According to r2SCAN+U, Mn2P4O13 (space group P2_1/c) has a calculated density of 3.13 g/cm^3 and an energy relative to competing phases of 10 meV/atom.
According to r2SCAN meta-GGA, CaRu2Ga2B (space group P4/mmm) has a calculated density of 6.85 g/cm^3, an energy relative to competing phases of -71 meV/atom, an atomization energy per atom of 4.96 eV per atom and a density of states at the Fermi level of 0.34 per eV per atom.
At the r2SCAN meta-GGA level, Sr2ScSbO6 (space group P21/c) shows a calculated density of 5.58 g/cm^3, an energy relative to competing phases of -94 meV/atom and an atomization energy per atom of 5.69 eV per atom. Measurements on Sr2ScSbO6 (tetragonal) find a density of 5.49 g/cm³.
According to r2SCAN+rVV10, Tl2SnSb2Se6 (space group P-31m) (spin-unpolarized) has a calculated density of 6.38 g/cm^3, an atomization energy per atom of 3.06 eV per atom and a density of states at the Fermi level of 0.111 per eV per atom.
At the r2SCAN meta-GGA level, lithium hexahydridoplatinate(IV) (space group Fm-3m) shows a calculated density of 4.77 g/cm^3, an energy relative to competing phases of -44 meV/atom and an atomization energy per atom of 2.96 eV per atom.
According to r2SCAN meta-GGA, CuMg2AlSe4 (space group I-42m) has a calculated density of 3.97 g/cm^3, an energy relative to competing phases of 18 meV/atom and an atomization energy per atom of 3.73 eV per atom.
At the r2SCAN meta-GGA level, monoclinic AlNbO4 (space group C2/m) shows a calculated density of 4.31 g/cm^3 and an atomization energy per atom of 6.60 eV per atom.
At the r2SCAN+U level, Ni4(PO4)3 (space group I-42d) shows a calculated density of 4.45 g/cm^3, an energy relative to competing phases of 42 meV/atom and a density of states at the Fermi level of 0.36 per eV per atom.